Task: estimate the DFT-r2SCAN result for GdBeGe (P63/mmc).
Answer: enthalpy of formation -0.72 eV atom⁻¹

Task: estimate the OFR2 result for NiZrAs (P-6m2).
Answer: enthalpy of formation -0.95 eV atom⁻¹

Q: What does DFT-r2SCAN give for Sn4Pt4K3 (I-43m)?
A: The enthalpy of formation is -0.50 eV atom⁻¹.

Task: estimate the r2SCAN+rVV10 result for Al3YC3 (P6_3/mmc).
Answer: enthalpy of formation -0.45 eV atom⁻¹

Q: What does DFT-r2SCAN give for Ta3Au4 (P4/nmm)?
A: The enthalpy of formation is -0.11 eV atom⁻¹.

Task: estimate the DFT-r2SCAN result for Cd2Ni (Fd-3m).
Answer: enthalpy of formation 0.04 eV atom⁻¹

Task: estimate the DFT-r2SCAN result for In5CdRh6 (Cmmm).
Answer: enthalpy of formation -0.49 eV atom⁻¹

Q: What does DFT-HSE06 give for Ga4Ni6Mg9O21 (Cm)?
A: The enthalpy of formation is -2.19 eV atom⁻¹.

Task: estimate the DFT-r2SCAN result for Ca2LaMn2O7 (Cmc21).
Answer: enthalpy of formation -2.90 eV atom⁻¹

Q: What does DFT-r2SCAN give for ordered CaGe0.75Si0.25B2O6 (P-1)?
A: The enthalpy of formation is -2.67 eV atom⁻¹.

Q: What does DFT-r2SCAN give for Pt4Ni3 (R3)?
A: The enthalpy of formation is -0.08 eV atom⁻¹.

Q: What does DFT-r2SCAN give for Pt6Ca9H (R-3)?
A: The enthalpy of formation is -0.89 eV atom⁻¹.

Task: estimate the r2SCAN+U result for MnAs2O4 (P4_2/mbc).
Answer: enthalpy of formation -1.57 eV atom⁻¹

Q: What does DFT-r2SCAN give for MnIr2Si (I4/mmm)?
A: The enthalpy of formation is -0.54 eV atom⁻¹.

Q: What does r2SCAN+rVV10 give for In8As7NS32 (P-4)?
A: The enthalpy of formation is -0.23 eV atom⁻¹.

Q: What does DFT-r2SCAN give for barium bismuthate (P-3)?
A: The enthalpy of formation is -1.83 eV atom⁻¹.

Q: What does DFT-r2SCAN give for Pt2LaB (P4/nmm)?
A: The enthalpy of formation is -0.79 eV atom⁻¹.

Task: estimate the DFT-r2SCAN result for PrPbO (P4/nmm).
Answer: enthalpy of formation -2.23 eV atom⁻¹

Task: estimate the r2SCAN+rVV10 result for Rb2ClF·2H2O (Pmm2).
Answer: enthalpy of formation -1.65 eV atom⁻¹

Task: estimate the r2SCAN+D4 result for LiAg5Br6 (P3m1) (no spin).
Answer: enthalpy of formation -0.60 eV atom⁻¹

Q: What does DFT-r2SCAN give for WMgSiN4 (I-4)?
A: The enthalpy of formation is -0.86 eV atom⁻¹.

Task: estimate the DFT-PBEsol result for Al2GaScCa4O10 (P2_1/c).
Answer: enthalpy of formation -2.99 eV atom⁻¹

Q: What does r2SCAN+rVV10 give for (CH4)(S8)2 (P-4)?
A: The enthalpy of formation is -0.05 eV atom⁻¹.

Task: estimate the r2SCAN+rVV10 result for Mo2Li6Te3Se4 (P312).
Answer: enthalpy of formation -0.95 eV atom⁻¹

Q: What does r2SCAN+rVV10 give for ScKTeSe (R3m)?
A: The enthalpy of formation is -1.67 eV atom⁻¹.

Q: What does DFT-r2SCAN give for X2-LSO?
A: The enthalpy of formation is -3.61 eV atom⁻¹.

Task: estimate the r2SCAN+rVV10 result for Bi3Ba7KSe3 (R3).
Answer: enthalpy of formation -1.59 eV atom⁻¹

Task: estimate the DFT-r2SCAN result for Sc8Gd7SrHO15 (Cm).
Answer: enthalpy of formation -2.91 eV atom⁻¹

Q: What does r2SCAN+rVV10 give for Ir8Sr3NaKSi8 (I4mm)?
A: The enthalpy of formation is -0.77 eV atom⁻¹.

Task: estimate the DFT-HSE06 result for ZnO (I-43d).
Answer: enthalpy of formation -1.39 eV atom⁻¹
In experiments on ZnO (zincite, P63mc), the formation enthalpy is -348.28 kJ/mol (298 K).

Q: What does r2SCANh give for PbBi4Ge5O18 (Pm)?
A: The enthalpy of formation is -1.51 eV atom⁻¹.

Task: estimate the r2SCAN+U result for Co6CdCaF16 (I422).
Answer: enthalpy of formation -2.57 eV atom⁻¹